{"formula": "TaVC2", "sg": "P4/mmm", "case": "(110) surface, thickness t = 8.7 Å", "xc": "DFT (PBE)", "electronic DOS in a window of about ±0.2 eV centered on the Fermi energy [states/eV per atom]": 0.540}
{"formula": "L12 Zr3Al", "case": "(111) surface, thickness t = 7.5 Å", "xc": "DFT-LDA", "electronic DOS in a window of about ±0.2 eV centered on the Fermi energy [states/eV per atom]": 1.774}
{"formula": "lanthanum monoselenide (LaSe)", "case": "(001)-cut slab, approximately 9 Å thick, with Gd on the outermost La sites", "xc": "DFT (PBE)", "remark": "doubtful", "electronic DOS in a window of about ±0.2 eV centered on the Fermi energy [states/eV per atom]": 1.550, "spin polarization ratio near the Fermi energy [%]": -74.61}
{"formula": "Ru", "sg": "Fm-3m", "case": "(111) surface, 8.8 Å film", "xc": "DFT (PBE)", "electronic DOS in a window of about ±0.2 eV centered on the Fermi energy [states/eV per atom]": 1.710}